Calculated properties

Within PBE, a 2D form of LiBiBr4 (lithium bismuth bromide) (biaxially strained in plane by +1%) is found to have an ionisation energy of 7.07 eV.
A 2D form of Sn2ZrPtS4Se4 was studied in PBEsol, where its ionisation energy equals 5.88 eV.